Q: What does rev-vdW-DF2 give for the band of the Si-O stretch of OH bonded to Hf and Si (one mode per cell) at the reacting site after the step Si-O-H* + HfCl4 → Si-O-HfCl3* + HCl (earlier: SiCl4 binds at O-H and loses Cl as HCl, then H2O replaces the grafted group's Cl with OH, releasing HCl (three times)) on (101)-oriented alpha-cristobalite SiO2 with 4.9 Q3 Si-OH surface sites per nm² (supercell cross-section 1.6 nm²) (remark: not checked against measurements; the product may have lower forms)?
A: The infrared intensity (per cell, field normal to the surface) is 66 km/mol.